Calculations on chromium interstitial in hydrogenated SiCN glass, 39 at.% hydrogen (charge 0, mean over cells' lowest sites) with DFT (r2SCAN) (remark: the glass is a bond-switching model) yield an atoms-in-molecules (AIM) charge on Cr of 1.03 e and a total spin magnetic moment of 4 μB.
With DFT (r2SCAN), we obtain for chromium interstitial migration in titanium silicon carbide (P6₃/mmc) a q_Bader(Cr) at the transition state of -0.04 e, a magnetic moment of Cr at the transition state of 3.19 μB, a V_rel (saddle point) of 14.7 Å3, a nearest chromium-silicon distance at the transition state of 2.34 angstrom and a nearest chromium-titanium distance at the transition state of 2.69 angstrom.